adsorbed K atom (K_ad) on free-standing monolayer 1T-PtSe2 | HSE (remark: depends on the cell's size; a hybrid suits the metal reservoir poorly; not checked against measurements) | E_f(q = 0), μ_K = μ(bcc K): -0.92 eV
C interstitial impurity inside a free-standing trigonal-prismatic (2H) WSe2 monolayer | rev-vdW-DF2 (remark: the same atoms are lower as another defect; not checked against measurements) | formation energy when neutral (from graphite): 3.45 eV
Ge_Sn defect in a free-standing 1T-SnS2 monolayer | HSE (remark: a lower bound, as the guest's own compounds aren't counted; not checked against measurements) | E^f(q = 0) at the Sn-rich limit, Ge chemical potential set by bulk Ge in the diamond structure: 0.81 eV | E^f(q = 0) at the S-rich limit, Ge chemical potential set by bulk Ge in the diamond structure: -0.55 eV
F on Se's site in free-standing monolayer 2H-MoSe2 | rev-vdW-DF2 (remark: a lower bound, as the guest's own compounds aren't counted; not checked against measurements) | neutral defect formation energy (Mo-rich, F from F2 gas): -1.60 eV | neutral defect formation energy (Se-rich, F from F2 gas): -0.67 eV